Calculated properties

With rev-vdW-DF2, we obtain for orthorhombic N₂O (Pnma) a volume per atom of 16 Å³/atom. With r2SCAN, we obtain for orthorhombic MgAlSiP₃ (C222₁) (temperature: 300) a LTC in the direction of easiest heat flow at room temperature from the phonon Boltzmann equation at the r2SCAN level of 37.75 W m-1 K-1, an isotropic average of the lattice thermal conductivity tensor at room temperature without isotopic disorder (phonon Boltzmann equation, r2SCAN meta-GGA) of 34.06 W m-1 K-1, a Γ_4ph/Γ_total of heat-carrying phonons at room temperature (r2SCAN, BTE) of 6.2 %, a phonon mean free path at 50% cumulative lattice thermal conductivity at room temperature (BTE, r2SCAN) of 233.5 nm, a r2SCAN-BTE κl ∥ a at room temperature of 28.62 W m-1 K-1 and a lattice thermal conductivity along the b axis at room temperature (BTE, r2SCAN) of 33.71 W m-1 K-1.